Calculated properties

Within DFT-r2SCAN, hexagonal Hf3Rh2Al3 intermetallic (space group P-62m) is found to have an interband imaginary permittivity ε″ at 0.5 eV of 49, an interband imaginary permittivity ε″ at 0.75 eV of 43, an interband imaginary permittivity ε″ at 1 eV of 45, an interband imaginary permittivity ε″ at 1.25 eV of 44, an interband imaginary permittivity ε″ at 1.5 eV of 33 and an interband imaginary permittivity ε″ at 2 eV of 25.
Within DFT-r2SCAN, cubic radium americium iridium oxide Ra2AmIrO6 (space group Fm-3m) is found to have an interband imaginary permittivity ε″ at 0.5 eV of 51, an interband imaginary permittivity ε″ at 0.75 eV of 35, an interband imaginary permittivity ε″ at 1 eV of 12, an interband imaginary permittivity ε″ at 1.25 eV of 3.9, an interband imaginary permittivity ε″ at 1.5 eV of 0.94 and an interband imaginary permittivity ε″ at 2 eV of 0.10.
tetragonal cobalt distannide (space group I4/mcm) was studied in DFT-r2SCAN, where its interband imaginary permittivity ε″ at 0.5 eV equals 39, its interband imaginary permittivity ε″ at 0.75 eV equals 40, its interband imaginary permittivity ε″ at 1 eV equals 47, its interband imaginary permittivity ε″ at 1.25 eV equals 37, its interband imaginary permittivity ε″ at 1.5 eV equals 30 and its interband imaginary permittivity ε″ at 2 eV equals 22.
trigonal ScHfAg2Sn2 intermetallic (space group P3m1) was studied in DFT-r2SCAN, where its interband imaginary permittivity ε″ at 0.5 eV equals 11, its interband imaginary permittivity ε″ at 0.75 eV equals 21, its interband imaginary permittivity ε″ at 1 eV equals 28, its interband imaginary permittivity ε″ at 1.25 eV equals 29, its interband imaginary permittivity ε″ at 1.5 eV equals 30 and its interband imaginary permittivity ε″ at 2 eV equals 20.
Within DFT-r2SCAN, trigonal Lu3As2Se (space group P-3m1) is found to have an interband imaginary permittivity ε″ at 0.5 eV of 27, an interband imaginary permittivity ε″ at 0.75 eV of 5.2, an interband imaginary permittivity ε″ at 1 eV of 1.7, an interband imaginary permittivity ε″ at 1.25 eV of 0.80, an interband imaginary permittivity ε″ at 1.5 eV of 0.47 and an interband imaginary permittivity ε″ at 2 eV of 2.8.
Within DFT-r2SCAN, BaCa2Zn (space group P4/mmm) is found to have an interband imaginary permittivity ε″ at 3 eV of 3.6 and an interband imaginary permittivity ε″ at 5 eV of 2.5.
Within DFT-r2SCAN, tetragonal CaIn5Ga intermetallic (space group P4/mmm) is found to have an interband imaginary permittivity ε″ at 0.5 eV of 113, an interband imaginary permittivity ε″ at 0.75 eV of 65, an interband imaginary permittivity ε″ at 1 eV of 47, an interband imaginary permittivity ε″ at 1.25 eV of 39, an interband imaginary permittivity ε″ at 1.5 eV of 32 and an interband imaginary permittivity ε″ at 2 eV of 22.
rhombohedral Hf2BBi (space group R-3m) was studied in DFT-r2SCAN, where its interband imaginary permittivity ε″ at 3 eV equals 14 and its interband imaginary permittivity ε″ at 5 eV equals 11.
Within DFT-r2SCAN, hexagonal Zr5GaSn3 intermetallic (space group P6_3/mcm) is found to have an interband imaginary permittivity ε″ at 3 eV of 14 and an interband imaginary permittivity ε″ at 5 eV of 11.
tetragonal lanthanum gold telluride LaAuTe (space group P4/nmm) was studied in r²SCAN+rVV10, where its interband imaginary permittivity ε″ at 0.5 eV equals 3.0, its interband imaginary permittivity ε″ at 0.75 eV equals 1.3, its interband imaginary permittivity ε″ at 1 eV equals 2.3, its interband imaginary permittivity ε″ at 1.25 eV equals 12, its interband imaginary permittivity ε″ at 1.5 eV equals 16 and its interband imaginary permittivity ε″ at 2 eV equals 13.
tetragonal nickel platinum germanide Ni9PtGe2 (space group P4/mmm) was studied in DFT-r2SCAN, where its interband imaginary permittivity ε″ at 3 eV equals 10 and its interband imaginary permittivity ε″ at 5 eV equals 7.1.
Within DFT-r2SCAN, CuAg2Zn3 (space group C2/m) is found to have an interband imaginary permittivity ε″ at 0.5 eV of 46, an interband imaginary permittivity ε″ at 0.75 eV of 20, an interband imaginary permittivity ε″ at 1 eV of 10, an interband imaginary permittivity ε″ at 1.25 eV of 9.7, an interband imaginary permittivity ε″ at 1.5 eV of 11 and an interband imaginary permittivity ε″ at 2 eV of 13.
Within DFT-r2SCAN, MgNiPtGa (space group I-4m2) is found to have an interband imaginary permittivity ε″ at 0.5 eV of 28, an interband imaginary permittivity ε″ at 0.75 eV of 41, an interband imaginary permittivity ε″ at 1 eV of 21, an interband imaginary permittivity ε″ at 1.25 eV of 18, an interband imaginary permittivity ε″ at 1.5 eV of 16 and an interband imaginary permittivity ε″ at 2 eV of 14.
rhombohedral plutonium zirconium arsenide PuZrAs2 (space group R-3m) was studied in DFT-r2SCAN, where its interband imaginary permittivity ε″ at 0.5 eV equals 25, its interband imaginary permittivity ε″ at 0.75 eV equals 37, its interband imaginary permittivity ε″ at 1 eV equals 50, its interband imaginary permittivity ε″ at 1.25 eV equals 28, its interband imaginary permittivity ε″ at 1.5 eV equals 19 and its interband imaginary permittivity ε″ at 2 eV equals 13.
Within DFT-r2SCAN, tetragonal ScZr12In3 intermetallic (space group P4/mmm) is found to have an interband imaginary permittivity ε″ at 3 eV of 14 and an interband imaginary permittivity ε″ at 5 eV of 6.7.
cubic MgGa12 intermetallic (space group Im-3) was studied in DFT-r2SCAN, where its interband imaginary permittivity ε″ at 3 eV equals 6.1 and its interband imaginary permittivity ε″ at 5 eV equals 1.6.
Within DFT-r2SCAN, orthorhombic barium calcium palladium silicide BaCaPdSi3 (space group Fmmm) is found to have an interband imaginary permittivity ε″ at 3 eV of 12 and an interband imaginary permittivity ε″ at 5 eV of 6.1.
Within DFT-r2SCAN, Cu3Au-type Ir3Hf is found to have an interband imaginary permittivity ε″ at 0.5 eV of 49, an interband imaginary permittivity ε″ at 0.75 eV of 29, an interband imaginary permittivity ε″ at 1 eV of 29, an interband imaginary permittivity ε″ at 1.25 eV of 42, an interband imaginary permittivity ε″ at 1.5 eV of 23 and an interband imaginary permittivity ε″ at 2 eV of 21.
rhombohedral Sr3Pd7Cu2 intermetallic (space group R-3m) was studied in DFT-r2SCAN, where its interband imaginary permittivity ε″ at 0.5 eV equals 28, its interband imaginary permittivity ε″ at 0.75 eV equals 19, its interband imaginary permittivity ε″ at 1 eV equals 25, its interband imaginary permittivity ε″ at 1.25 eV equals 40, its interband imaginary permittivity ε″ at 1.5 eV equals 30 and its interband imaginary permittivity ε″ at 2 eV equals 22.
Within DFT-r2SCAN, cubic ScRu2In intermetallic (space group Fm-3m) is found to have an interband imaginary permittivity ε″ at 3 eV of 18 and an interband imaginary permittivity ε″ at 5 eV of 7.6.
rhombohedral Y3Ir8Zn intermetallic (space group R3m) was studied in DFT-r2SCAN, where its interband imaginary permittivity ε″ at 3 eV equals 13 and its interband imaginary permittivity ε″ at 5 eV equals 7.9.
tetragonal CaNi2Cu4 intermetallic (space group I4/mmm) was studied in DFT-r2SCAN, where its interband imaginary permittivity ε″ at 3 eV equals 11 and its interband imaginary permittivity ε″ at 5 eV equals 5.8.
Within r²SCAN+rVV10, BaBiSb (space group Cmcm) is found to have an interband imaginary permittivity ε″ at 3 eV of 7.2 and an interband imaginary permittivity ε″ at 5 eV of 8.2.
Within DFT-r2SCAN, monoclinic La4Ag2Au5 intermetallic (space group P2/m) is found to have an interband imaginary permittivity ε″ at 0.5 eV of 85, an interband imaginary permittivity ε″ at 0.75 eV of 52, an interband imaginary permittivity ε″ at 1 eV of 37, an interband imaginary permittivity ε″ at 1.25 eV of 28, an interband imaginary permittivity ε″ at 1.5 eV of 17 and an interband imaginary permittivity ε″ at 2 eV of 10.